{"compound": "trigonal SrNb₂Se₆", "space_group": "P-31m, #162", "method": "hybrid DFT (HSE06)", "theoretical smallest valence-to-conduction band gap at the same k-point [eV]": 1.377, "median of the optical transition energies [eV]": 2.962}
{"compound": "monoclinic NiPt", "space_group": "P2/m, #10", "system": "ε_[001] = +1%, uniaxial", "method": "DFT (PBEsol)", "distance from platinum to the furthest atom in its first coordination sphere [Å]": 2.771, "⟨ε_⊥⟩ [%]": -0.296}
{"compound": "Fe7Ni", "space_group": "I4/mmm", "method": "EAM (force field)", "lowest zone-center optical phonon frequency (negative if imaginary) [cm-1]": 154.4}
{"compound": "hexagonal Ti₃Pd₂PtIn₃", "space_group": "P-62m, #189", "system": "ε_[0001] = +3.6%, uniaxial", "method": "PBEsol+DMFT", "long-time d-shell moment in the paramagnet (maximum over sites) [Bohr magnetons]": 0.435, "largest instantaneous d-shell magnetic moment [Bohr magnetons]": 1.677, "quasiparticle mass renormalization": 1.450}
{"compound": "cubic Y₃SnN", "space_group": "Pm-3m, #221", "method": "DFT (r2SCAN)", "B_0 [GPa]": 96}
{"compound": "monoclinic Ni₃AuSn₂Sb", "space_group": "Cm, #8", "system": "(001) biaxial strain, ε = +1%", "method": "DFT (PBEsol)", "average DOS within approximately ±0.2 eV of the Fermi level [states/eV per atom]": 0.473, "strain energy per atom [meV/atom]": 1.677, "average in-plane normal stress (+ tensile, − compressive) [GPa]": 1.614}
{"compound": "BaSrScFeO6", "space_group": "F-43m", "method": "hybrid DFT (HSE06)", "theoretical bandgap energy [eV]": 1.75}
{"compound": "hexagonal Gd₃Ag₃Si₂Ge", "space_group": "P-62m, #189", "method": "PET-OMat-S (machine-learned potential)", "arithmetic mean of the Voigt and Reuss shear moduli [GPa]": 41.68, "VRH-averaged elastic modulus E [GPa]": 106.0, "C11 [GPa]": 119.1, "C12 [GPa]": 40.43, "C13 [GPa]": 64.64, "C33 [GPa]": 122.0}
{"compound": "monoclinic KLaRu₂O₆", "space_group": "C2/m, #12", "method": "TASK", "max. atomic spin moment m_s [Bohr magnetons]": 1.364}
{"compound": "rhombohedral Cs₂Rb₂HgSb₂", "space_group": "R-3m, #166", "system": "(0001) biaxial strain, ε = +2%", "method": "hybrid DFT (HSE06)", "m_e* [m_e]": 0.27}
{"compound": "monoclinic CuBSSe", "space_group": "Cc, #9", "system": "at a pressure of 16 GPa", "method": "DFT (PBEsol)", "average volume per atom [Å^3/atom]": 13.5}
{"compound": "MgB2GeO6", "space_group": "R-3", "method": "DFT (LDA)", "theoretical smallest valence-to-conduction band gap at the same k-point [eV]": 4.756}
{"compound": "cubic Sc₃FeSn", "space_group": "Pm-3m, #221", "method": "DFT (PBEsol)", "average DOS within approximately ±0.2 eV of the Fermi level [states/eV per atom]": 0.722}
{"compound": "monoclinic MgCd₂Sc₆Al₃", "space_group": "C2/m, #12", "system": "keeping the MgCd₂Sc₆In₃ lattice", "method": "DFT (PBEsol)", "B_0 [GPa]": 57}
{"compound": "Cs4Sn2Cl4IBr3", "space_group": "Amm2", "method": "MGGAC", "m_e* [m_e]": 0.30}
{"compound": "monoclinic MgSiO₃", "space_group": "P2₁/c, #14", "system": "(100) biaxial strain, ε = +3%", "method": "DFT (r2SCAN)", "theoretical bandgap energy [eV]": 5.50, "experimental value": "unstrained MgSiO3 (enstatite, Pbca): band gap = 8.8 eV (300 K, normal-incidence specular reflectance)"}